Crystal; Symmetry; System; Functional; Remark; me* [mₑ]
Pb₂Hg₂S₃Te; No. 38; -; SG4; doubtful; 0.27
C₁₀H₃Br₂Cl₂IN₂; No. 1; 1 GPa; r2SCAN+rVV10; doubtful; 3.21
Si₂HCl₅; No. 14; -; rVV10; doubtful; 1.99
PbHg₃Te₄; No. 121; -; HSE06; doubtful; 0.20
C6H8FNSe2; P41; -; r2SCAN+D3(BJ); doubtful: the cell isn't fully relaxed; 3.40
In₃Al₃P₄As₂; No. 156; +2% (0001) biaxial strain; AM05; -; 0.09
SO₂Cl₂; No. 43; 1 GPa; rev-vdW-DF2; doubtful: it relaxed to a cell whose proportions differ from the given one's by over 8%; 1.08
Rb₂ScSbSe₄; No. 10; -; r2SCAN; -; 0.36
WOBr₄; No. 79; -0.75% (001) biaxial strain; LDA; doubtful; 0.57
BeSc2SiN4; I-42m; on the lattice of BeAl2SiN4; r2SCAN; -; 0.44
CH₃F₂NOS; No. 2; 2 GPa; mBEEF; -; 1.22
Ba₂BiTaO₆; No. 148; -; r2SCAN; -; 0.50
Ba₂Al₃InO₈; No. 143; -; r2SCAN; -; 0.49
BaCu₂Se₂; No. 62; -1.2% (001) biaxial strain; PBEsol; -; 0.15
CsNbO3; P4mm; -; PBEsol; doubtful; 0.48
Ga₂SeSTe; No. 9; sheared by +4.5% between the [010] and [001] axes; optB88-vdW; -; 0.30
orthorhombic FeS₂; -; -; PBEsol; -; 1.47
KLuTe₂; No. 166; -; PBEsol; -; 0.42
GeSi₁₃; No. 8; -0.8% [010] uniaxial strain; GFN1-xTB (tight binding); doubtful; 0.35
CaNaAuGeS₄; No. 5; -4.5% (010) biaxial strain; mBEEF; -; 0.55
Sr2As2O2S3; C2/m; -; EV93; doubtful; 0.45
Mg₃In₂P₄; No. 15; 6 GPa; r2SCAN; -; 0.37
CdAl₂Se₄; No. 82; at the lattice parameters of CdAl₂S₄; LDA; -; 0.22
PdS₂Br₆; No. 2; -; r2SCAN+rVV10; doubtful; 0.78